Simulation summary

atomic N on Rh (111) pre-dosed with MeCp at 1.9 nm⁻², 1.57 nm² cell
functional: RPBE//rev-vdW-DF2
remark: the same calculation in rev-vdW-DF2 missed its lab check on clean surfaces; the clean surface's cell may differ in width
change in adsorption energy relative to the clean surface (positive = weaker binding): 0.03 eV

WCl₅* + Si* → WCl₄* + SiCl* step on Si-terminated tetragonal WSi₂(112) bearing a Si precoverage of 14.5 atoms per nm², 1.24 nm² cell
functional: RPBE//rev-vdW-DF2
remark: the surface itself rearranges; an adsorbed state may be short-lived; the layer rearranges into a lower form than its reference; the barrier may be too high, as the path starts above the reactants' lowest state; the search may have missed a lower arrangement of the layer; the path may rise further; only an estimate, as no saddle converged; further bonds break past the saddle
reverse reaction barrier with respect to separately adsorbed products: 2.85 eV

Mo (molybdenum) [Im-3m], Mg_Mo-C_i pair, 108-site supercell
functional: DFT-r2SCAN
remark: not checked against measurements; the interaction reaches far, so further shells and periodic images may matter; only an order of magnitude, with no vibrational entropy
log10 of the equilibrium association constant K = [XY]/([X][Y]) in dilute solution at 100 °C (pair and free-solute concentrations per host atom): 4.5
log10 of the equilibrium association constant K = [XY]/([X][Y]) in dilute solution at 400 °C (pair and free-solute concentrations per host atom): 2.9

As_W point defect in suspended monolayer 2H-WSe₂
functional: DFT-HSE06
remark: a charge is only barely stable
most positive stable charge state: 1 e
lowest thermodynamically stable charge state: -1 e